Calculated properties

Calculations on a slab model of the (100) surface of Ag$_{5}$Al$_{3}$ (thickness ≈ 9 Å, indexed as {103} in the underlying tetragonal cell, Pd substituted for the outermost Ag) with LDA (remark: doubtful) yield a DOS within ~0.2 eV of E$_{F}$ of 0.380 states/eV per atom.

Calculations on CHf$_{2}$In$_{2}$Ti$_{4}$ (101) [I4/mmm, No. 139] (14.7 Å thick film) with PBEsol yield a DOS within ~0.2 eV of E$_{F}$ of 1.128 states/eV per atom.

Calculations on Rh$_{2}$Ta (010) [Cmcm, No. 63] (11.9 Å thick film) with vdW-DF2 yield a DOS within ~0.2 eV of E$_{F}$ of 0.793 states/eV per atom.

Calculations on HfInNiPt (110) [F$\bar{4}$3m, No. 216] (9.0 Å thick film) with PBEsol yield a DOS within ~0.2 eV of E$_{F}$ of 0.661 states/eV per atom.

Calculations on S$_{2}$Se$_{2}$Y$_{3}$ (001) [C2/m, No. 12] (20.4 Å thick film) with WC yield a DOS within ~0.2 eV of E$_{F}$ of 0.275 states/eV per atom.

Calculations on MoTi$_{4}$ (010) [P2$_{1}$/m, No. 11] (8.7 Å thick film) with PBEsol yield a DOS within ~0.2 eV of E$_{F}$ of 1.746 states/eV per atom.

With BLYP, we obtain for MnTiW$_{2}$ [F$\bar{4}$3m, No. 216] a DOS within ~0.2 eV of E$_{F}$ of 0.641 states/eV per atom and an average electron speed at the Fermi level of 4.596 10⁵ m/s.

Calculations on the (010) surface of ZrPt6Zn5 [Cmmm] (6.0 Å film) with PBEsol yield a DOS within ~0.2 eV of E$_{F}$ of 0.585 states/eV per atom.

With vdW-DF, we obtain for YNiZn3 [P21/m] a DOS within ~0.2 eV of E$_{F}$ of 0.648 states/eV per atom.

With r²SCAN+rVV10, we obtain for Ge$_{6}$Ni$_{6}$Y (10$\bar{1}$1) [P6/mmm, No. 191] (7.7 Å thick film) a DOS within ~0.2 eV of E$_{F}$ of 0.616 states/eV per atom.

With r²SCAN, we obtain for Al$_{5}$BaZn$_{2}$ (100) [Immm, No. 71] (10.6 Å thick film) a DOS within ~0.2 eV of E$_{F}$ of 0.345 states/eV per atom.

With r²SCAN, we obtain for Fe$_{2}$Ni$_{5}$ (100) [C2/m, No. 12] (15.0 Å thick film) a DOS within ~0.2 eV of E$_{F}$ of 0.930 states/eV per atom, a spin polarization near the Fermi level of -70.29 % and a largest single-site spin moment (m$_{max}$) of 3.015 μB.

Calculations on Mg$_{2}$Pd$_{3}$Zn [P4/mmm, No. 123] with LDA yield a DOS within ~0.2 eV of E$_{F}$ of 0.287 states/eV per atom.

Calculations on C$_{2}$GeV$_{4}$Zn (11$\bar{2}$0) [P$\bar{6}$m2, No. 187] (4.4 Å thick film) with r²SCAN yield a DOS within ~0.2 eV of E$_{F}$ of 0.490 states/eV per atom.

With PBEsol, we obtain for FeNi$_{3}$ (11$\bar{2}$0) [R$\bar{3}$m, No. 166] (3.7 Å thick film) a DOS within ~0.2 eV of E$_{F}$ of 1.345 states/eV per atom, a spin polarization near the Fermi level of -74.80 % and a largest single-site spin moment (m$_{max}$) of 2.929 μB.

With r²SCAN, we obtain for Ca$_{2}$RhZn$_{3}$ (10$\bar{1}$0) [P6$_{3}$/mmc, No. 194] (13.8 Å thick film) a DOS within ~0.2 eV of E$_{F}$ of 0.537 states/eV per atom.

With HSE06, we obtain for Co$_{4}$Ga$_{3}$Hf$_{2}$ (010) [C2/m, No. 12] (8.6 Å thick film) a DOS within ~0.2 eV of E$_{F}$ of 0.245 states/eV per atom, a spin polarization near the Fermi level of 43.49 % and a largest single-site spin moment (m$_{max}$) of 1.607 μB.

With PBEsol, we obtain for a slab model of the (110) surface of AgAuInY (film thickness ~10 Å) a DOS within ~0.2 eV of E$_{F}$ of 0.562 states/eV per atom.

Calculations on CHfNTi (110) [P4/mmm, No. 123] (6.6 Å thick film) with BLYP yield a DOS within ~0.2 eV of E$_{F}$ of 0.316 states/eV per atom.

With optB86b-vdW+SOC, we obtain for UHg2 [P6/mmm] a DOS within ~0.2 eV of E$_{F}$ of 1.538 states/eV per atom, a largest single-site spin moment (m$_{max}$) of 2.736 μB and a highest atom-resolved orbital moment m$_{L}$ in absolute value of 1.937 μB.

With r²SCAN+rVV10, we obtain for Fe$_{5}$NiPd$_{3}$Pt [P4mm, No. 99] a DOS within ~0.2 eV of E$_{F}$ of 0.647 states/eV per atom, a spin polarization near the Fermi level of -59.13 % and a largest single-site spin moment (m$_{max}$) of 3.258 μB.

With r²SCAN, we obtain for Ni$_{7}$Ta$_{6}$ (10$\bar{1}$1) [R$\bar{3}$m, No. 166] (4.1 Å thick film) a DOS within ~0.2 eV of E$_{F}$ of 1.127 states/eV per atom.

With r²SCAN, we obtain for AgTa$_{8}$ [I4/mmm, No. 139] a DOS within ~0.2 eV of E$_{F}$ of 0.809 states/eV per atom.

With HSE03, we obtain for a slab model of the (001) surface of Bi$_{2}$Pd$_{4}$Sr (thickness ≈ 11 Å, indices referred to the ordered cell, As substituted for the outermost Bi) a DOS within ~0.2 eV of E$_{F}$ of 0.467 states/eV per atom.